diffusion of the pair of substitutional S and a vacancy on Si sites along the coincidence interface of tetragonal MoSi2(110) with TiN(001), matched at 6:12 surface cells, rotated by 1.7°, TiN strained by 2.7% and -3.8% | DFT (r2SCAN) (remark: this method missed its lab check; an idealized interface) | migration energy barrier in the [1̄11] direction: 1.75 eV | Ea for in-plane migration perpendicular to [1̄11]: 1.75 eV | lowest-direction migration energy relative to bulk: 0.60 eV | migration barrier in the easiest direction minus the bulk's, plus the segregation energy: -1.68 eV
substitutional Cu on Al sites at the IrAl(110)/O-terminated α-quartz SiO₂(0001) coincidence interface, one solute atom per 1.27 nm², matched at 10:6 surface cells, rotated by 0°, SiO2 strained by 1.4% and -0.6% | DFT-PBEsol (remark: not checked against measurements; an idealized interface, with no sites tried inside the SiO2; the partner has distorted) | ΔE_seg for the lowest-energy segregation site, bulk IrAl substitutional reference (negative = attractive): 0.77 eV
amorphous gallium-zinc oxide (1:1 Ga:Zn), 36 Zn atoms, defect-free, quenched sample 8 | DFT (r2SCAN) (remark: not checked against measurements; a learned potential made the glass) | initial-state Zn 1s core-level shift (CLS) from the mean binding energy of all Zn sites, averaged over the 29 with 4 O nearest neighbours: 0.09 eV | initial-state Zn 1s core-level shift (CLS) from the mean binding energy of all Zn sites, averaged over the 7 with 5 O nearest neighbours: -0.38 eV
Au in Fm-3m, B trapped at a vacancy, vacancies in equilibrium, under 1 bar each of B2H6 and H2, if no compound forms | RPBE on rescaled r2SCAN geometries (remark: not checked against measurements) | log₁₀ solubility of B (B/host atomic ratio) at 100 °C: -19.0 | log₁₀ solubility of B (B/host atomic ratio) at 400 °C: -7.8 | log₁₀ solubility of B (B/host atomic ratio) at 800 °C: -2.5